compound & case & method & remark & change in adsorption energy relative to the clean surface (positive = weaker binding) [eV] \\
\hline
Mo((CH3)3CN)2Cl2 adsorbed on Mo(110) precovered with 11.4 H per nm² & surface cell area 1.75 nm² & RPBE//rev-vdW-DF2 & the same calculation in rev-vdW-DF2 missed its lab check on clean surfaces; an adsorbed state may be short-lived; it may split as it lands & 1.44 \\
adsorbed H$_2$O on Ru(10$\bar{1}$5) bearing 1.2 preadsorbed 2,4-dimethylpentadienyl (dmpd) groups per nm² & 1.69 nm² cell, dmpd: 2,4-dimethylpentadienyl & RPBE//rev-vdW-DF2 & the same calculation in rev-vdW-DF2 missed its lab check on clean surfaces; the clean surface's cell may differ in width & 0.01 \\
SiH2Cl adsorbed on Si-terminated CoSi2(111) precovered with 0.7 iPr-dad per nm² & 1.49 nm² cell, iPr-dad: 1,4-diisopropyl-1,4-diazabutadiene & r2SCAN+rVV10//rev-vdW-DF2 & the same calculation in rev-vdW-DF2 missed its lab check on clean surfaces; the clean surface's cell may differ in width & -0.19 \\
HCO coadsorbed with acac on Rh(111) (acac preadsorbed at 1.3 nm⁻²) & 1.57 nm² cell, acac: acetylacetonate & rev-vdW-DF2 & this method missed its lab check on clean surfaces; an adsorbed state may be short-lived; the clean surface's cell may differ in width & -0.03 \\